When triclinic Ba12Lu22AgScO48 [P1, No. 1] is calculated with r2SCAN meta-GGA, the mean atomic volume is 14.9 Å^3/atom.